Computed values

rVV10 predicts that TiSn4S9Se [Cm] has a volume of 23.3 Å^3/atom.